Relaxed structures from a DFT study of TiCp(NMe2)3 adsorbed on bare Cu(111)

They can include metastable forms and reference structures, such as a clean host or a free molecule. Learned potentials proposed many of the starting structures, and made any amorphous part.

A slab (C11Cu108H23N3Ti), relaxed in r2SCAN+rVV10 with the first 54 atoms held:
146
Lattice="13.0813 0 0 -6.5407 11.3288 0 0 0 30" pbc="T T F"
Cu 2.907 0 5
Cu 7.267 0 5
Cu 11.628 0 5
Cu 0.727 1.259 5
Cu 5.087 1.259 5
Cu 9.448 1.259 5
Cu -1.454 2.518 5
Cu 2.907 2.518 5
Cu 7.267 2.518 5
Cu 0.727 3.776 5
Cu 5.087 3.776 5
Cu 9.448 3.776 5
Cu -1.454 5.035 5
Cu 2.907 5.035 5
Cu 7.267 5.035 5
Cu -3.634 6.294 5
Cu 0.727 6.294 5
Cu 5.087 6.294 5
Cu -1.454 7.553 5
Cu 2.907 7.553 5
Cu 7.267 7.553 5
Cu -3.634 8.811 5
Cu 0.727 8.811 5
Cu 5.087 8.811 5
Cu -5.814 10.07 5
Cu -1.454 10.07 5
Cu 2.907 10.07 5
Cu 1.454 0 7.056
Cu 5.814 0 7.056
Cu 10.174 0 7.056
Cu -0.727 1.259 7.056
Cu 3.634 1.259 7.056
Cu 7.994 1.259 7.056
Cu 1.454 2.518 7.056
Cu 5.814 2.518 7.056
Cu 10.174 2.518 7.056
Cu -0.727 3.776 7.056
Cu 3.634 3.776 7.056
Cu 7.994 3.776 7.056
Cu -2.907 5.035 7.056
Cu 1.454 5.035 7.056
Cu 5.814 5.035 7.056
Cu -0.727 6.294 7.056
Cu 3.634 6.294 7.056
Cu 7.994 6.294 7.056
Cu -2.907 7.553 7.056
Cu 1.454 7.553 7.056
Cu 5.814 7.553 7.056
Cu -5.087 8.811 7.056
Cu -0.727 8.811 7.056
Cu 3.634 8.811 7.056
Cu -2.907 10.07 7.056
Cu 1.454 10.07 7.056
Cu 5.814 10.07 7.056
Cu 2.171 1.248 9.096
Cu 6.534 1.244 9.103
Cu 10.894 1.243 9.098
Cu -0.009 2.504 9.099
Cu 4.353 2.503 9.103
Cu 8.713 2.501 9.097
Cu 2.173 3.765 9.098
Cu 6.533 3.762 9.1
Cu 10.893 3.762 9.101
Cu -0.008 5.021 9.102
Cu 4.355 5.022 9.098
Cu 8.712 5.018 9.097
Cu -2.186 6.281 9.109
Cu 2.174 6.281 9.1
Cu 6.533 6.278 9.099
Cu -0.011 7.537 9.107
Cu 4.356 7.539 9.098
Cu 8.711 7.538 9.095
Cu -2.189 8.796 9.1
Cu 2.175 8.798 9.097
Cu 6.532 8.797 9.099
Cu -4.37 10.055 9.094
Cu -0.009 10.059 9.102
Cu 4.354 10.056 9.099
Cu -2.186 11.314 9.104
Cu 2.174 11.314 9.1
Cu 6.532 11.316 9.099
Cu 0.714 1.236 11.141
Cu 5.077 1.239 11.14
Cu 9.439 1.239 11.139
Cu 2.893 2.497 11.136
Cu 7.259 2.5 11.138
Cu 11.616 2.491 11.137
Cu 0.718 3.749 11.135
Cu 5.078 3.757 11.139
Cu 9.431 3.754 11.136
Cu -1.468 5.008 11.139
Cu 2.901 5.011 11.136
Cu 7.255 5.014 11.142
Cu 0.723 6.271 11.135
Cu 5.077 6.272 11.141
Cu 9.425 6.272 11.126
Cu 2.903 7.534 11.133
Cu 7.252 7.531 11.137
Cu -3.652 8.791 11.13
Cu 0.723 8.795 11.123
Cu 5.077 8.79 11.141
Cu -1.469 10.038 11.143
Cu 2.901 10.049 11.139
Cu 7.251 10.05 11.135
Cu -3.656 11.308 11.121
Cu 0.723 11.309 11.141
Cu 5.076 11.307 11.141
Cu -1.475 7.542 11.16
H 5.184 0.739 13.315
H -1.407 5.23 13.317
H 0.544 6.425 13.294
H 0.671 10.741 13.503
H -4.252 9.936 13.743
H 8.859 7.283 13.804
H 3.694 0.207 14.107
H 0.762 7.911 14.226
C 4.768 0.301 14.251
H -2.785 5.679 14.334
C -1.698 5.688 14.292
C 0.289 6.93 14.255
N -1.144 7.009 14.419
C 0.302 10.58 14.538
C -4.068 9.335 14.623
N -1.134 10.374 14.552
C -4.057 7.928 14.656
H 4.958 1.053 15.034
H 0.765 6.33 15.046
H 0.841 9.735 14.963
H 7.117 0.151 15.109
H -1.302 5.002 15.059
Ti -1.821 8.667 15.232
C -3.783 9.807 15.928
C -3.765 7.524 15.98
H -3.696 10.841 16.227
H -3.656 6.508 16.329
N -0.692 8.584 16.802
C -3.607 8.686 16.768
H -0.654 6.488 16.909
H -0.654 10.659 17.112
C -0.512 7.358 17.549
C -0.498 9.731 17.662
H -3.365 8.712 17.82
H 0.496 7.308 17.983
H 0.52 9.741 18.075
H -1.225 7.282 18.387
H -1.19 9.722 18.52

A slab (C11Cu108H23N3Ti), relaxed in r2SCAN+rVV10 with the first 54 atoms held:
146
Lattice="13.0813 0 0 -6.5407 11.3288 0 0 0 30" pbc="T T F"
Cu 2.907 0 5
Cu 7.267 0 5
Cu 11.628 0 5
Cu 0.727 1.259 5
Cu 5.087 1.259 5
Cu 9.448 1.259 5
Cu -1.454 2.518 5
Cu 2.907 2.518 5
Cu 7.267 2.518 5
Cu 0.727 3.776 5
Cu 5.087 3.776 5
Cu 9.448 3.776 5
Cu -1.454 5.035 5
Cu 2.907 5.035 5
Cu 7.267 5.035 5
Cu -3.634 6.294 5
Cu 0.727 6.294 5
Cu 5.087 6.294 5
Cu -1.454 7.553 5
Cu 2.907 7.553 5
Cu 7.267 7.553 5
Cu -3.634 8.811 5
Cu 0.727 8.811 5
Cu 5.087 8.811 5
Cu -5.814 10.07 5
Cu -1.454 10.07 5
Cu 2.907 10.07 5
Cu 1.454 0 7.056
Cu 5.814 0 7.056
Cu 10.174 0 7.056
Cu -0.727 1.259 7.056
Cu 3.634 1.259 7.056
Cu 7.994 1.259 7.056
Cu 1.454 2.518 7.056
Cu 5.814 2.518 7.056
Cu 10.174 2.518 7.056
Cu -0.727 3.776 7.056
Cu 3.634 3.776 7.056
Cu 7.994 3.776 7.056
Cu -2.907 5.035 7.056
Cu 1.454 5.035 7.056
Cu 5.814 5.035 7.056
Cu -0.727 6.294 7.056
Cu 3.634 6.294 7.056
Cu 7.994 6.294 7.056
Cu -2.907 7.553 7.056
Cu 1.454 7.553 7.056
Cu 5.814 7.553 7.056
Cu -5.087 8.811 7.056
Cu -0.727 8.811 7.056
Cu 3.634 8.811 7.056
Cu -2.907 10.07 7.056
Cu 1.454 10.07 7.056
Cu 5.814 10.07 7.056
Cu 2.173 1.246 9.099
Cu 6.532 1.246 9.102
Cu 10.894 1.244 9.094
Cu -0.008 2.502 9.095
Cu 4.352 2.504 9.099
Cu 8.711 2.506 9.106
Cu 2.174 3.764 9.098
Cu 6.532 3.763 9.104
Cu 10.893 3.762 9.099
Cu -0.011 5.022 9.107
Cu 4.353 5.024 9.098
Cu 8.71 5.018 9.104
Cu -2.186 6.279 9.105
Cu 2.171 6.281 9.102
Cu 6.531 6.283 9.099
Cu -0.009 7.539 9.102
Cu 4.351 7.542 9.098
Cu 8.711 7.541 9.097
Cu -2.19 8.799 9.099
Cu 2.172 8.798 9.1
Cu 6.53 8.801 9.099
Cu -4.371 10.059 9.098
Cu -0.011 10.056 9.097
Cu 4.35 10.057 9.1
Cu -2.19 11.315 9.097
Cu 2.169 11.313 9.096
Cu 6.532 11.315 9.1
Cu 0.715 1.236 11.138
Cu 5.069 1.237 11.136
Cu 9.44 1.23 11.123
Cu 2.893 2.496 11.142
Cu 7.25 2.497 11.141
Cu 11.617 2.492 11.131
Cu 0.718 3.748 11.127
Cu 5.066 3.758 11.134
Cu 9.445 3.757 11.149
Cu 2.893 5.014 11.139
Cu 7.248 5.024 11.139
Cu 0.714 6.274 11.142
Cu 5.068 6.278 11.137
Cu 9.428 6.279 11.122
Cu -1.469 7.54 11.136
Cu 2.894 7.535 11.139
Cu 7.251 7.54 11.137
Cu -3.652 8.797 11.133
Cu 0.715 8.796 11.138
Cu 5.072 8.793 11.141
Cu -1.467 10.055 11.137
Cu 2.894 10.05 11.142
Cu 7.253 10.052 11.141
Cu -3.648 11.309 11.14
Cu 0.714 11.305 11.135
Cu 5.075 11.306 11.138
Cu -1.473 5.002 11.152
H 7.347 2.791 13.245
H -1.755 7.224 13.337
H 7.51 5.214 13.409
H 0.231 6.106 13.387
H 10.554 1.309 13.778
H -0.225 2.624 13.843
H 8.473 1.756 14.139
C 7.879 2.662 14.22
C -0.037 5.605 14.343
H -3.166 6.707 14.261
C -2.079 6.758 14.294
H 0.485 4.651 14.362
N 8.661 3.828 14.526
C 7.795 4.987 14.461
N -1.466 5.459 14.457
C 10.984 1.769 14.658
C -0.874 2.462 14.693
H 8.265 5.875 14.879
H 7.075 2.504 14.957
H 6.854 4.81 15.001
H 0.372 6.25 15.138
H -1.784 7.459 15.09
Ti 10.476 4.065 15.244
C 10.424 1.801 15.959
C -0.671 2.927 16.015
H 9.475 1.38 16.256
H 0.163 3.518 16.364
C 11.312 2.508 16.799
N 9.951 5.089 16.799
H -1.321 6.14 16.961
H 8.108 4.116 17.056
C 8.83 4.698 17.628
C -2.172 5.845 17.575
H 11.165 2.716 17.848
H 8.319 5.583 18.033
H -2.631 6.753 17.989
H -1.788 5.263 18.43
H 9.15 4.092 18.492
